Calculated properties

## Cd4SSe6Te3Zn6 [Pm]
r²SCAN results
E_mix (ref. Cd2Zn3S2Se3 and Cd2Zn3Te2Se3, both R3m): 13.91 meV per atom